Computed values

Sr2LaRuO6 (space group R-3, rhombohedral) was studied in DFT-LDA, where its net spin moment equals 0.3 μB per atom.
Cs2HgGeBr6 (space group P4/mmm, tetragonal) (-1% biaxial strain in the (001) plane) was studied in DFT (PBEsol), where its DOS within ~0.4 eV of EF equals 0.074 states/eV per atom, its E(ε) − E(0) equals 1.227 meV atom⁻¹ and its average in-plane stress (tensile positive) equals -0.607 GPa.